Simulation summary

DFT-r2SCAN gives Mg_i in a-SiOCN:H (11% H) (charge q = 0, average of all cells) (remark: not checked against measurements; the glass is a bond-switching model; a lower path may be missing) a barrier to diffuse 10 Å from its lowest-energy site of 2.23 eV. rev-vdW-DF2 gives COOH adsorbed on the Al/Ru-terminated RuAl(110) surface a total net Bader charge summed over the adsorbate atoms of -0.45 e, an adsorption-induced work function shift Δφ for a surface area of 1.01 nm² per adsorbate of 0.22 eV and a top harmonic vibrational frequency of the adsorbed species of 3550 1/cm. r2SCAN+rVV10//rev-vdW-DF2 gives SiH3N(CH3)2 adsorbed on Si-terminated PtSi(011) (axes b < a < c) precovered with 3.8 N(CH3)2 per nm² (1.58 nm² surface supercell) (remark: the same calculation in rev-vdW-DF2 missed its lab check on clean surfaces) an energy of adsorption (negative = exothermic) of -0.76 eV and a ΔΔE_ads vs. clean surface (positive = weaker binding) of 0.87 eV. DFT-r2SCAN predicts that Nb_Si at the Si core of the 90° Shockley partial dislocation in cubic silicon carbide in F-43m (Burgers vector 1/6⟨112⟩, line along ⟨110⟩, glide plane (111), core structure: glide set, with the double-period reconstruction, one defect per 12.3 Å of line) has a nearest-neighbor distance of Nb in bulk, q = +1 of 2.02 angstrom and a Löwdin charge of Nb in the bulk, charge state +1 of 1.21 e. one-shot HSE06 on r2SCAN+rVV10 orbitals and geometries gives a Pca2_1 ZrO2 (111) slab in vacuum (6 cation layers) (polar axis c, with 1 × (OH⁻ added on the positive face and H⁺ added on the negative face), doped with 1 Ti for Zr per 46 Å² cell, dopants in the outermost cation layer at the polarization's positive face) (remark: the same calculation in r2SCAN+rVV10 missed its lab check) a Ti segregation energy relative to the film centre (negative if favourable) of -0.371 eV per Ti. B2GP-PLYP-D3(BJ)//ωB97X-D3(BJ) gives the gas-phase ion-pair formation e⁻ + TiCl3(dmp) → TiCl2(dmp)⁺ + Cl⁻ + e⁻ (dmp: 3-dimethylaminopropyl) (remark: not checked against measurements) a minimum energy thermochemically required for the reaction at 0 K of 6.60 eV. rev-vdW-DF2 gives S adatoms on the ferromagnetic Ni(111) face (S at 2.1 at./nm², strongest binding site) a maximum relaxation distance of any host atom of 0.07 angstrom and an elastic energy of the host crystal of 0.07 eV. rev-vdW-DF2 gives the reaction MoF6(g) + 7 Si2Cl6(g) → MoSi2(s) + 21/2 SiCl4(g) + 3/2 SiF4(g) (remark: this method missed its lab check, putting depositions too far uphill) a reaction energy from total electronic energies of -8.02 eV, a reaction free energy at 200 °C with each gas at 1 bar of -10.13 eV, a reaction free energy at 300 °C with each gas at 1 bar of -10.51 eV and a reaction free energy at 400 °C with each gas at 1 bar of -10.88 eV. DFT-r2SCAN gives selenium on a lattice site neighboring bismuth on a lattice site in silicon-I (most favourable atomic arrangement for each defect charge) a relaxation volume in charge state +1 with the Fermi level at the valence band maximum of 19.1 Å^3, a relaxation volume for q = +1, EF at the CBM of 16.3 Å^3, a rate of change of the formation energy with equibiaxial tensile strain in (001), charge +1, Fermi level at the top of the valence band of -146 meV/%, a strain sensitivity of the defect formation energy under [110] uniaxial tensile stress, signed minimum over orientations (q = +1, Fermi level at VBM) of -103 meV/% and a max ∂E_form/∂ε for [110] uniaxial stress, tension positive, maximum taken over orientations, charge state q = +1, εF = VBM of -34 meV/%. PBEsol on r2SCAN+rVV10 geometries predicts that the ZrB2/o-HfO2/ZrB2 stack in short circuit ((001)-oriented Pca2_1 film, Zr-terminated (0001) electrodes) (8 cation layers thick, AlB2-type ZrB2 strained to match the film, abrupt interfaces, single domain, polarization referenced to cubic fluorite) (remark: the same calculation in HSE06 missed its lab check) has an electron barrier height for polarization directed away from the interface of 0.99 eV, a conduction-band offset from the electrode Fermi level (P toward the interface) of 0.38 eV, a Φp (P pointing away from the interface) of 3.36 eV and a hole barrier Φh at the interface with positive bound polarization charge of 3.97 eV. DFT-HSE06 gives mercury replacing zirconium in monoclinic zirconia in P21/c (charge -1, spin 1/2, about C1 symmetry, nucleus: O with 2 Zr at 2.01 to 2.10 Å and 1 Hg at 2.12 Å, 2.69 Å from the atom with the most spin) (remark: this charge is never the stable one) a ¹⁷O principal hyperfine coupling constant (smallest in magnitude) of -18.4 MHz, a ¹⁷O principal hyperfine coupling constant (middle by magnitude) of -19.3 MHz, a largest-magnitude principal value of the ¹⁷O hyperfine tensor of -117 MHz and a core-polarization contribution to the ¹⁷O isotropic hyperfine coupling constant of 27.9 MHz. DFT-r2SCAN predicts that ZrN in Fm-3m (in compression along [111], other stresses relaxed) has a lowest phonon frequency at 18% compressive strain (small-supercell wavevectors, translational modes excluded, negative if imaginary) of 3.07 THz.